r²SCAN run on monoclinic zirconium tetrafluoride (ZrF4) (P2_1/c, No. 14), (001) face, 15.3 Å thick layer finished: ionization potential = 10.45 eV
WC run on monoclinic Pb5SSe2Te2 (C2/m, No. 12), (010) face, 8.8 Å thick layer finished: ionization potential = 4.60 eV
HSE06 run on Rb2NaMnF6 (I4/mmm), (100) surface, 8.8 Å film finished: ionization potential = 7.14 eV
HSE06 run on BaInTaO5, (110) film, about 11 Å thick (on the ordered crystal's own axes), with Ca for the outermost Ba finished: ionization potential = 7.36 eV
TASK run on In2TeS (R3m), sheet, 1 layer (remark: doubtful) finished: ionization potential = 5.92 eV
HSE12s run on GaB3N3P (P3m1), (11-20) surface, 5.8 Å film finished: ionization potential = 5.27 eV
PBEsol run on β-silver gallium oxide, (010) face, 7.1 Å thick layer finished: ionization potential = 6.47 eV
HSE06 run on orthorhombic CaSr2P4 (Fdd2, No. 43), (010) face, 4.3 Å thick layer finished: ionization potential = 3.50 eV
LDA run on tetragonal AlIn4P5 (I-4m2, No. 119), (100) face, 6.1 Å thick layer finished: ionization potential = 5.26 eV
r²SCAN run on LaNbO4 (I41/a), (101) surface, 4.9 Å film finished: ionization potential = 7.04 eV
vdW-DF2 run on monoclinic HfLi2Na2O4 (C2/m, No. 12), (001) face, 12.2 Å thick layer finished: ionization potential = 4.58 eV
LDA run on monoclinic Ga3PAs2 (C2, No. 5), (100) face, 5.9 Å thick layer finished: ionization potential = 5.33 eV
r²SCAN run on tetragonal Sn4CdTe5 (I4/mmm, No. 139), (100) face, 8.8 Å thick layer finished: ionization potential = 4.66 eV
r²SCAN run on MnGe4Se5, film with its surfaces parallel to the (100) planes, with a thickness of about 9 Å finished: ionization potential = 4.27 eV
HSE06 run on rhombohedral NiGeO3 (R-3, No. 148), (11-20) face, 4.9 Å thick layer finished: ionization potential = 7.80 eV
PBEsol run on VNa2KO4, film with its surfaces parallel to the (100) planes, ~14 Å thick, indexed on the ordered crystal's axes, outermost O replaced by Se finished: ionization potential = 6.10 eV
LDA run on monoclinic GaCaI3 (C2/m, No. 12), (110) face, 6.5 Å thick layer finished: ionization potential = 6.19 eV
rMS-RPBEl run on orthorhombic VTi3O8 (Immm, No. 71), (010) face, 9.7 Å thick layer finished: ionization potential = 5.94 eV
r²SCAN run on tetragonal Bi2AlIn (I-42d, No. 122), (110) face, 4.6 Å thick layer finished: ionization potential = 4.71 eV
HSE06+D3(BJ) run on orthorhombic LaAt3 (Cmcm, No. 63), 2D sheet, 1-layer-thick film finished: ionization potential = 6.02 eV
HSE06 run on Ba2ThAg2Se5 (C2/m), (100) surface, 19.0 Å film finished: ionization potential = 4.73 eV
PBEsol run on rhombohedral LaCsTe2 (R-3m, No. 166), (11-20) face, 14.1 Å thick layer finished: ionization potential = 4.20 eV
v2-sregTM run on CaO3, film with its surfaces parallel to the (010) planes, ~9 Å thick, outermost O replaced by S finished: ionization potential = 6.20 eV
HISS run on CsRbZn2P2 (P-3m1), (11-20) surface, 8.1 Å film finished: ionization potential = 3.85 eV
PBEsol run on GaAl3P3As, (11-20) film, about 10 Å thick (on the ordered crystal's own axes), with Sb for the outermost As finished: ionization potential = 5.48 eV
HSE06 run on Cd2SeTe (I-42d), (110) surface, 8.9 Å film finished: ionization potential = 6.02 eV
PBEsol run on dicalcium manganate (Ca2MnO4), film with its surfaces parallel to the (010) planes, ~14 Å thick, indexed on the ordered crystal's axes, outermost Ca replaced by Pb finished: ionization potential = 4.57 eV
r2SCAN+rVV10 run on Tl5InS4 (C2/m), sheet, 1 layer finished: ionization potential = 4.57 eV
HSE06 run on tetragonal gallium tantalate (GaTaO4) (I4_1md, No. 109), (100) face, 9.8 Å thick layer finished: ionization potential = 8.41 eV
SOGGA run on monoclinic cesium ozonide (CsO3) (P2_1/c, No. 14), (100) face, 11.6 Å thick layer finished: ionization potential = 3.60 eV
PBEsol run on Cs3VO2S2 (Imm2), (100) surface, 9.8 Å film finished: ionization potential = 4.46 eV
r²SCAN run on monoclinic cadmium stannate (Cd2SnO4) (C2/m, No. 12), (010) face, 8.2 Å thick layer finished: ionization potential = 6.01 eV